Task: estimate the DFT (PBEsol) result for orthorhombic Ca$_{2}$IrLa (Cmcm).
Answer: unit cell dimension a 3.977 Å, b-axis lattice constant 12.82 Å, cell length c 9.443 Å, density ρ 5.676 g/cm^3 and average nearest-neighbor distance ⟨d$_{NN}$⟩ 2.872 Å